Simulation summary

Task: estimate the BLYP+D3(BJ) result for CuAg<sub>7</sub>O<sub>4</sub> (#166) (biaxially strained by -1% in the (10-10) plane).
Answer: volume 17.4 Å3/atom